Within PBEsol, a (110)-oriented film of Ac (approx. thickness 10 Å, Pb instead of the outermost Ac) is found to have a workfunction of 4.23 eV. Within WC, wurtzite MgS(10-10) surface (7.0 Å thick) is found to have an electron affinity of 3.31 eV. Within PW91, a neutral vacant Sn site (Va_Sn) (site 2 of 3) in ordered Sn0.75Ge0.25O2 (space group Pmmm) (24-atom supercell, elemental reference states) (remark: doubtful: it includes the strain energy of another functional's geometry) is found to have a defect formation energy of 10.51 eV. orthorhombic Mo2C was studied in LDA (remark: doubtful: it includes the strain energy of another functional's geometry), where its formation energy from the elements equals -0.22 eV atom⁻¹. Experimentally, it has a formation enthalpy of -52.3 kJ/mol, or -0.181 eV/atom (orthorhombic, 298 K). P substituting for Se (site 2 of 3) in BiSb3Se3Te3 (space group Cm) (1 in 9) was studied in PBE+D3(BJ) (remark: doubtful), where its total spin magnetic moment of the cell equals 0.266 μB and its highest spin moment of any atom equals 0.020 μB. Within PBEsol, a neutral H interstitial in Zr2Fe (space group I4/mcm) (24-atom cell, Zr-rich) is found to have a defect formation energy of -0.56 eV. A neutral Nb interstitial (Nb_i) in Nb5Se4 (space group I4/m) (in the selenium-rich limit, using a cell of 27 atoms) was studied in MACE-MPA-0 (machine-learned potential), where its defect formation energy equals 3.87 eV. The (11-20) surface of Al2GaNP2 (space group P3m1) (7.3 Å film) was studied in PBEsol, where its ionization potential equals 5.63 eV. Within PBEsol, Co2ZrSi2(100) surface (space group I4/mmm) (5.6 Å thick) is found to have a workfunction of 4.57 eV. CoWP (space group Pnma) was studied in PBEsol, where its mean density of states in a window of roughly ±0.4 eV centred on E_F equals 0.610 states/eV per atom. Within LDA, Ge3Sb2Se6 (space group Cm) is found to have a mean density of states in a window of roughly ±0.4 eV centred on E_F of 0.172 states/eV per atom. A substitutional Se impurity at the Te site (Se_Te) in NiAs-type MgTe (space group P6_3/mmc) (substitution level 1/24) was studied in revPBE+D3(BJ) (remark: doubtful: it includes the strain energy of another functional's geometry), where its substitution energy equals -0.82 eV. Within PET-MAD-S 1.6 (machine-learned potential), a substitutional Pb impurity at the Al site (Pb_Al) in Li2AgAl (space group F-43m) (substitution level 1/8) is found to have a substitution energy of -0.20 eV. A neutral Si-on-Ni antisite defect (Si_Ni) in epsilon-FeSi-type NiSi (in the silicon-rich limit, using a cell of 32 atoms) was studied in PBE, where its defect formation energy equals 2.57 eV. Within PBE, a neutral vacant Cu site (Va_Cu) in LiCuIn2Se4 (space group I-4) (32-atom supercell, elemental reference states) (remark: doubtful: it includes the strain energy of another functional's geometry) is found to have a defect formation energy of 0.40 eV. Within PBEsol, a neutral vacant Ta site (Va_Ta) in Zr2TaCo2Si3 (space group Cmc2_1) (supercell of 48 atoms) is found to have a mean density of states in a window of roughly ±0.4 eV centred on E_F of 0.680 states/eV per atom. AuCuSn2(010) surface (space group Imm2) (10.5 Å thick) was studied in PBEsol, where its workfunction equals 4.55 eV. The (110) surface of Fe2CoAg (space group Pmmm) (6.4 Å film) was studied in PBE, where its surface formation energy equals 1.62 J/m2. Within r²SCAN, a neutral Zr-on-Rh antisite in Zr2Rh (space group I4/mcm) (24-atom cell, Rh-rich) is found to have a defect formation energy of 3.94 eV. ZrO2(100) surface (space group P4_2/nmc) (5.4 Å thick) was studied in optB88-vdW, where its electron affinity equals 2.68 eV. Experiment gives ZrO2 (phase not stated) an electron affinity of 2.5 eV. A substitutional Ta impurity at the Hf site (Ta_Hf) in HfNbN2 (space group P3m1) (substitution level 1/9) was studied in PBEsol, where its cell length a equals 3.016 Å, its unit cell dimension c equals 5.498 Å, its ⟨d⟩ from the doped site to its 6 NNs equals 2.216 Å and its lattice volume change on a per-atom basis equals -0.490 %. Cd2Hg2TeSe3 (space group P3m1) was studied in MACE-MPA-0 (machine-learned potential), where its bulk modulus equals 37 GPa. Within HSE06, Hg3Zn3TeS2Se3 (space group P31m) (remark: doubtful: it includes the strain energy of another functional's geometry) is found to have an E_mix (ref. HgZnSSe and HgZnTeSe, both P3m1) of 0.239 meV atom⁻¹. Within HSE06@PBE, a 2D slab of Sn2Ge2Se5S3 is found to have a calculated band gap of 1.00 eV.